{"compound": "MgMnSi", "space_group": "No. 129", "method": "r2SCAN meta-GGA", "remark": "metallic, and in good metals electrons carry most of the heat", "bulk over shear modulus": 1.47, "longitudinal sound speed [km/s]": 6.16, "transverse sound speed [km/s]": 3.68, "mean sound speed [km/s]": 4.07, "Debye temperature [K]": 474, "minimum lattice thermal conductivity [W/(m K)]": 1.2}
{"compound": "Ba3Sc2O7", "space_group": "No. 139", "method": "r2SCAN meta-GGA", "remark": "metallic, and in good metals electrons carry most of the heat", "bulk over shear modulus": 2.34, "longitudinal sound speed [km/s]": 5.59, "transverse sound speed [km/s]": 2.92, "mean sound speed [km/s]": 3.26, "Debye temperature [K]": 387, "minimum lattice thermal conductivity [W/(m K)]": 1.0}
{"compound": "YRuPdGe2", "space_group": "I-4m2", "method": "r2SCAN meta-GGA", "remark": "metallic, and in good metals electrons carry most of the heat", "bulk over shear modulus": 2.05, "longitudinal sound speed [km/s]": 5.27, "transverse sound speed [km/s]": 2.86, "mean sound speed [km/s]": 3.20, "Debye temperature [K]": 365, "minimum lattice thermal conductivity [W/(m K)]": 0.90}
{"compound": "Zr2TiSe4", "space_group": "No. 12", "method": "r2SCAN meta-GGA", "remark": "metallic, and in good metals electrons carry most of the heat", "bulk over shear modulus": 1.66, "longitudinal sound speed [km/s]": 4.72, "transverse sound speed [km/s]": 2.73, "mean sound speed [km/s]": 3.03, "Debye temperature [K]": 322, "minimum lattice thermal conductivity [W/(m K)]": 0.72}